Simulation summary

compound; symmetry; case; functional; computed band gap [eV]
tetragonal intermetallic Ti4IrCu; #123; (110) slab, slab thickness = 4.2 Å; hybrid DFT (HSE06); 0.00
trigonal Ca2TeCl2; #164; -; DFT (r2SCAN); 3.07
TiNbTe; P4/nmm; -; PBEsol+DMFT; 0.00
HfAgZn; -; (11-20) film, about 9 Å thick, with In for the outermost Ag; HISS; 0.00
orthorhombic intermetallic Au2Cu3; #71; (110) slab, slab thickness = 8.6 Å; DFT-PBEsol; 0.00
monoclinic intermetallic Zr2NiCu; #11; -; DFT (r2SCAN); 0.00
intermetallic Mg4PdAl; -; (100) thin film, thickness ≈ 10 Å, Ag substituted for the outermost Mg; hybrid DFT (HSE06); 0.00
rhombohedral intermetallic CoCu5Al; #160; (11-20) slab, slab thickness = 6.4 Å; DFT-PBEsol; 0.00
SrCaAg2As2; P-3m1; -; HISS; 0.71
K2RbTlCd2Si2S8; P222; -; evGW0@r²SCAN; 4.59
tetragonal magnesium scandium iridium boride Mg2Sc2Ir4B; #139; (101) slab, slab thickness = 14.0 Å; hybrid DFT (HSE06); 0.00
AgCdInSe3; Cm; (010) surface, 6.4 Å film; HSE12s; 2.04